Calculated properties

With r2SCAN, we obtain for amorphous Ca65Mg30Pd5 (remark: a learned potential made the glass) a density of 1.832 g/cm³, a mean coordination of 12.2, a mean bond length of 3.664 Å and a formation energy of -0.0578 eV/atom.
With r2SCAN+rVV10, we obtain for a-Ge43Si15Sb7S35 (at.%) (remark: a learned potential made the glass) a density of 3.718 g/cm³, a Young's modulus of 44.8 GPa, a mean coordination of 3.21, a mean bond length of 2.380 Å and a formation energy of -0.168 eV/atom.
Calculations on amorphous Si14In7Se79 with r2SCAN with HSE06's shift (remark: a learned potential made the glass; this method failed a lab check: Tauc gap, between like materials) yield a calculated Tauc gap of 1.49 eV.
Calculations on a-Si0.89Zr0.11ON0.667 with r2SCAN+rVV10 (remark: a learned potential made the glass) yield a density of 2.981 g/cm³, a Young's modulus of 138 GPa, a mean coordination of the cations of 4.17, a mean bond length of 1.748 Å and a formation energy of -2.17 eV/atom.
With r2SCAN, we obtain for amorphous Sb40Se36Te24 (remark: a learned potential made the glass) a static dielectric constant of 38.4.
With r2SCAN+rVV10, we obtain for a-(SiO2)0.659(La2O3)0.176(TiO2)0.165 (remark: a learned potential made the glass) a density of 3.966 g/cm³, a Young's modulus of 76.4 GPa, a mean coordination of the cations of 5.17, a mean bond length of 2.054 Å and a formation energy of -3.28 eV/atom.
Calculations on a-(ZrO2)0.5(TiO2)0.45(BaO)0.05 with r2SCAN (remark: a learned potential made the glass) yield a static dielectric constant of 25.4.
With r2SCAN+D3, we obtain for a-Ge9Si6Se85 (at.%) (remark: a learned potential made the glass) a formation energy of -0.0809 eV/atom.
Calculations on a-Ga24Ge5Te42Se29 (at.%) with r2SCAN+rVV10 (remark: a learned potential made the glass) yield a density of 5.146 g/cm³, a Young's modulus of 23.9 GPa, a mean coordination of 2.86, a mean bond length of 2.578 Å and a formation energy of -0.275 eV/atom.
With r2SCAN, we obtain for a-(La2O3)0.368(PbO)0.279(HfO2)0.25(Bi2O3)0.103 (remark: a learned potential made the glass) a static dielectric constant of 23.6.
Calculations on a-(ZnO)0.8(SnO2)0.2 with r2SCAN (remark: a learned potential made the glass) yield a static dielectric constant of 13.8.
Calculations on a-Si0.61Mg0.39O0.644N0.644 with r2SCAN+rVV10 (remark: a learned potential made the glass) yield a density of 2.917 g/cm³, a Young's modulus of 158 GPa, a mean coordination of the cations of 4.28, a mean bond length of 1.865 Å and a formation energy of -2.02 eV/atom.
With r2SCAN+rVV10, we obtain for amorphous Si72B22Mg6 oxide (remark: a learned potential made the glass) a density of 2.172 g/cm³, a Young's modulus of 55.8 GPa, a mean coordination of the cations of 3.81, a mean bond length of 1.601 Å and a formation energy of -2.87 eV/atom.
Calculations on a-(SiO2)0.693(Y2O3)0.196(Al2O3)0.111 with r2SCAN+rVV10 (remark: a learned potential made the glass) yield a density of 3.374 g/cm³, a Young's modulus of 92.0 GPa, a mean coordination of the cations of 4.75, a mean bond length of 1.925 Å and a formation energy of -3.27 eV/atom.
With r2SCAN+rVV10, we obtain for a-Si0.94B0.06O0.884N0.724 (remark: a learned potential made the glass) a density of 2.634 g/cm³, a Young's modulus of 145 GPa, a mean coordination of the cations of 3.91, a mean bond length of 1.674 Å and a formation energy of -1.98 eV/atom.
With r2SCAN with HSE06's shift, we obtain for a-(ZrO2)0.617(Bi2O3)0.235(TiO2)0.148 (remark: a learned potential made the glass) a calculated Tauc gap of 3.71 eV and a refractive index at 633 nm of 2.309.
With r2SCAN with HSE06's shift, we obtain for amorphous Si58B26Al8Zr8 oxide (remark: a learned potential made the glass) a calculated Tauc gap of 6.32 eV and a refractive index at 633 nm of 1.529.
Calculations on a-(HfO2)0.446(Ta2O5)0.205(ZrO2)0.349 with r2SCAN (remark: a learned potential made the glass) yield a static dielectric constant of 19.5.
With r2SCAN, we obtain for amorphous Co85Sc15 alloy (at.%) (remark: a learned potential made the glass) a density of 7.594 g/cm³, a mean coordination of 12.5, a mean bond length of 2.607 Å and a formation energy of -0.0177 eV/atom.
Calculations on a-Sb60P10Te9S21 (at.%) with r2SCAN+rVV10 (remark: a learned potential made the glass) yield a density of 5.295 g/cm³, a Young's modulus of 27.7 GPa, a mean coordination of 2.84, a mean bond length of 2.713 Å and a formation energy of 0.0224 eV/atom.
With a learned potential, we obtain for a-(Al2O3)0.342(Y2O3)0.219(SiO2)0.312(Ta2O5)0.127 a density of 4.351 g/cm³, a number density of 76.21 atoms/nm³ and a mean coordination of the cations of 5.088.
With r2SCAN+D3, we obtain for a-As60S40 (at.%) (remark: a learned potential made the glass) a formation energy of 0.00230 eV/atom.
With r2SCAN, we obtain for a-Mo31W19Ti10B40 (at.%) (remark: a learned potential made the glass) a density of 10.17 g/cm³, a mean coordination of 11.6, a mean bond length of 2.561 Å and a formation energy of -0.142 eV/atom.
Calculations on amorphous Ti83Pb17 oxide with r2SCAN+rVV10 (remark: a learned potential made the glass) yield a density of 4.896 g/cm³, a Young's modulus of 94.4 GPa, a mean coordination of the cations of 5.79, a mean bond length of 2.078 Å and a formation energy of -3.07 eV/atom.